Computed values

## Ta2CrRu in #225, point defect Va(Ru)^{0}, periodic cell with 32 atoms
r2SCAN results
density of states within about 0.4 eV of the Fermi energy: 0.497 states/eV per atom

## TiTe in P-6m2
HSE06 results
density of states within about 0.4 eV of the Fermi energy: 0.270 states/eV per atom

## Ag2Cu3NiSn2 in #25
BLYP results
density of states within about 0.4 eV of the Fermi energy: 0.360 states/eV per atom

## HfMoCN in #157, point defect In(Mo) (3-fold site), 1-in-9 replacement
r2SCAN+SOC results
density of states within about 0.4 eV of the Fermi energy: 0.305 states/eV per atom

## SnGe4Si in #6, point defect Si(Ge)^{0} (site 2 of 8), periodic cell with 24 atoms
r2SCAN results
density of states within about 0.4 eV of the Fermi energy: 0.041 states/eV per atom

## Y3NiSn5 in P31m, neutral Sn vacancy (10-fold site), 27-atom cell
r2SCAN+rVV10 results
density of states within about 0.4 eV of the Fermi energy: 0.545 states/eV per atom

## HfZrTaSi6 in #3, point defect W(Ta), 1-in-4 replacement
HSE06 results
density of states within about 0.4 eV of the Fermi energy: 0.208 states/eV per atom

## Sc4RhZnGa2 in #166, point defect Ga(Zn)^{0}, periodic cell with 32 atoms
HSE03 results
density of states within about 0.4 eV of the Fermi energy: 0.406 states/eV per atom

## barium hexafluoridorhodate(IV) in #166, point defect O(F), O doping level: 5.56%
r2SCAN results
remark: doubtful: the cells may differ in a second way, such as a distortion that only some of them made, so their differences needn't come from the stated change
density of states within about 0.4 eV of the Fermi energy: 0.216 states/eV per atom
degree of spin polarisation around E_F: -78.35 %

## RuIrO4 in #109
vdW-DF3-opt2 results
density of states within about 0.4 eV of the Fermi energy: 0.499 states/eV per atom
formation energy referenced to the P42/mnm phases of RuO2 and IrO2: -12.28 meV per atom

## Sc5Si3 in #193, point defect Ba(Sc) (8-fold site), 1-in-20 replacement
HSE06 results
density of states within about 0.4 eV of the Fermi energy: 0.415 states/eV per atom

## YPd6Al in #123
HSE06 results
density of states within about 0.4 eV of the Fermi energy: 0.454 states/eV per atom

## Cu4MnTe2Se2 in #5
TM results
density of states within about 0.4 eV of the Fermi energy: 0.474 states/eV per atom
degree of spin polarisation around E_F: 37.41 %
maximum local spin moment: 3.645 μB

## La2Ni3AlGe4 in #21, point defect As(Ge) (site 1 of 3), 1-in-12 replacement
r2SCAN results
density of states within about 0.4 eV of the Fermi energy: 0.408 states/eV per atom

## Ni3Au4 in #139, point defect H(i)^{0}, periodic cell with 35 atoms
r2SCAN results
remark: doubtful
density of states within about 0.4 eV of the Fermi energy: 0.755 states/eV per atom
degree of spin polarisation around E_F: -11.35 %
total spin moment per cell: 3.993 μB
maximum local spin moment: 0.761 μB

## ordered Sn1.5Si2.5GeC3 in #1, point defect B(C) (site 4 of 6), 1-in-12 replacement
PBEsol results
density of states within about 0.4 eV of the Fermi energy: 0.067 states/eV per atom